With r2SCAN meta-GGA, we obtain for a single vanadium impurity atom in L12 Ni₃Ge (space group Pm3̄m, no. 221) (remark: it replaces Ge; with a chemical potential of -0.98 eV for the replaced atom) a heat of solution from its element of -0.81 eV.

Calculations on a single tantalum impurity atom in triclinic Ti₄GeSi₇ (space group P1̄, no. 2) with r2SCAN meta-GGA (remark: it replaces Ti; with a chemical potential of -1.54 eV for the replaced atom) yield a heat of solution from its element of -0.80 eV.

Calculations on a single sulfur impurity atom in L12 scandium trialuminide with r2SCAN meta-GGA (remark: it replaces Al; with a chemical potential of -0.33 eV for the replaced atom) yield a heat of solution from its element of 0.32 eV.

Calculations on a dilute B solute on Si's site in ThAuSi (space group P-6m2) with r2SCAN meta-GGA (remark: with a chemical potential of -1.19 eV for the replaced atom) yield a heat of solution from its element of 0.55 eV.

Calculations on a single aluminum impurity atom in orthorhombic CoWP (space group Pnma, no. 62) with r2SCAN meta-GGA (remark: it replaces W; with a chemical potential of 0.0 eV for the replaced atom) yield a heat of solution from its element of 0.15 eV.

With r2SCAN meta-GGA, we obtain for a single platinum impurity atom in C15 Ni₂La (remark: it replaces Ni; with a chemical potential of -0.3 eV for the replaced atom) a heat of solution from its element of -1.84 eV.

Calculations on a single bismuth impurity atom in orthorhombic nickel monogermanide with r2SCAN meta-GGA (remark: it replaces Ge; with a chemical potential of -0.23 eV for the replaced atom) yield a heat of solution from its element of 1.38 eV.

With r2SCAN meta-GGA, we obtain for a single yttrium impurity atom in Cu3Ti-type SnCu₃ (remark: it replaces Sn; with a chemical potential of 0.0 eV for the replaced atom) a heat of solution from its element of -0.38 eV.

With r2SCAN meta-GGA, we obtain for a dilute Sr solute in Al (space group Fm-3m) (remark: it replaces Al) a heat of solution from its element of 1.75 eV, a heat of solution at saturation of 3.05 eV, a change of volume of 25.7 Å³ per solute atom and a strongest binding with a neighbouring vacancy of 0.66 eV.

Calculations on a single copper impurity atom in tetragonal V₅S₄ (space group I4/m, no. 87) with r2SCAN meta-GGA (remark: it replaces S; with a chemical potential of -2.64 eV for the replaced atom) yield a heat of solution from its element of 1.33 eV.

Calculations on a single gallium impurity atom in ThCr2Si2-type Ir₂SmSi₂ with r2SCAN meta-GGA (remark: it replaces Si; with a chemical potential of -1.43 eV for the replaced atom) yield a heat of solution from its element of -0.77 eV.

With r2SCAN meta-GGA, we obtain for a dilute Ti-on-Ir substitution in tetragonal IrO₂ (iridium(IV) oxide) (space group P4₂/mnm, no. 136) (remark: with a chemical potential of -0.65 eV for the replaced atom) a heat of solution from its element of -7.29 eV.

Calculations on a dilute Sb solute in alpha-SnO (space group P4/nmm) with r2SCAN+rVV10 (remark: it replaces Sn; with a chemical potential of 0.0 eV for the replaced atom) yield a heat of solution from its element of 1.24 eV.

Calculations on a dilute Nb-on-Ta substitution in hexagonal TaN (tantalum(III) nitride) (space group P6̄2m, no. 189) with r2SCAN meta-GGA (remark: with a chemical potential of -1.69 eV for the replaced atom) yield a heat of solution from its element of -1.68 eV.

With r2SCAN+rVV10, we obtain for a single copper impurity atom in rocksalt stannous telluride (remark: it replaces Sn; with a chemical potential of -0.49 eV for the replaced atom) a heat of solution from its element of 0.28 eV.

Calculations on a single niobium impurity atom in hexagonal Ga₃Ti₂Zr₃ (space group P6₃/mcm, no. 193) with r2SCAN meta-GGA (remark: it replaces Ti; with a chemical potential of -0.19 eV for the replaced atom) yield a heat of solution from its element of -0.03 eV.

Calculations on a single nickel impurity atom in orthorhombic Ti₄BN₂ (space group Cmcm, no. 63) with r2SCAN meta-GGA (remark: it replaces B; with a chemical potential of -1.49 eV for the replaced atom) yield a heat of solution from its element of -0.15 eV.

Calculations on a dilute Sr solute in β1-Cu3Al (space group Fm-3m) with r2SCAN meta-GGA (remark: it replaces Al; with a chemical potential of -0.61 eV for the replaced atom) yield a heat of solution from its element of 3.01 eV.

With r2SCAN meta-GGA, we obtain for a dilute O-on-N substitution in cubic NbTi₃N₄ (space group Pm3̄m, no. 221) (remark: with a chemical potential of -2.2 eV for the replaced atom) a heat of solution from its element of -3.91 eV.

With r2SCAN meta-GGA, we obtain for a dilute O solute on N's site in rock-salt TiN (space group Fm-3m) (remark: with a chemical potential of -2.92 eV for the replaced atom) a heat of solution from its element of -4.61 eV.

Calculations on a dilute Si solute in C15 TaCo2 (space group Fd-3m) with r2SCAN meta-GGA (remark: it replaces Co; with a chemical potential of 0.0 eV for the replaced atom) yield a heat of solution from its element of -1.49 eV.

Calculations on a single gold impurity atom in cubic vanadium(III) nitride with r2SCAN meta-GGA (remark: it replaces N; with a chemical potential of -1.58 eV for the replaced atom) yield a heat of solution from its element of 4.96 eV.

Calculations on a single antimony impurity atom in orthorhombic Pt₃Si (space group Pnma, no. 62) with r2SCAN meta-GGA (remark: it replaces Si; with a chemical potential of -2.41 eV for the replaced atom) yield a heat of solution from its element of -0.33 eV.

Calculations on a single manganese impurity atom in tetragonal InBi (indium monobismuthide) (space group P4/nmm, no. 129) with r2SCAN+rVV10 (remark: it replaces In; with a chemical potential of -0.05 eV for the replaced atom) yield a heat of solution from its element of 0.67 eV.

With r2SCAN meta-GGA, we obtain for a single yttrium impurity atom in cubic WTi (space group Fd3̄m, no. 227) (remark: it replaces W; with a chemical potential of -0.11 eV for the replaced atom) a heat of solution from its element of 2.14 eV.

With r2SCAN meta-GGA, we obtain for a single antimony impurity atom in orthorhombic Ti₂GeSi₃ (space group Pmmn, no. 59) (remark: it replaces Si; with a chemical potential of -0.05 eV for the replaced atom) a heat of solution from its element of 1.39 eV.

Calculations on a single barium impurity atom in cubic Al₃Hf₃N (space group Fd3̄m, no. 227) with r2SCAN meta-GGA (remark: it replaces Hf; with a chemical potential of -0.44 eV for the replaced atom) yield a heat of solution from its element of 4.43 eV.

With r2SCAN meta-GGA, we obtain for a dilute Ti solute in Mg2Cu3Si (space group P63/mmc) (remark: it replaces Mg; with a chemical potential of -0.55 eV for the replaced atom) a heat of solution from its element of -0.63 eV.

Calculations on a single cobalt impurity atom in rocksalt zirconium(III) nitride (space group Fm3̄m, no. 225) with r2SCAN meta-GGA (remark: it replaces Zr; with a chemical potential of -2.72 eV for the replaced atom) yield a heat of solution from its element of 0.88 eV.

Calculations on a single zirconium impurity atom in hexagonal RuMg₇Y₃ (space group P6₃/mmc, no. 194) with r2SCAN meta-GGA (remark: it replaces Y; with a chemical potential of -0.38 eV for the replaced atom) yield a heat of solution from its element of 0.04 eV.

Calculations on a single niobium impurity atom in rhombohedral Ga₂Zn₁₅Ca₂ (space group R3̄m, no. 166) with r2SCAN meta-GGA (remark: it replaces Ga; with a chemical potential of -0.25 eV for the replaced atom) yield a heat of solution from its element of 0.66 eV.

Calculations on a single hafnium impurity atom in tetragonal IrBa₂O₄ (space group I4/mmm, no. 139) with r2SCAN meta-GGA (remark: it replaces Ir; with a chemical potential of -0.37 eV for the replaced atom) yield a heat of solution from its element of -9.81 eV.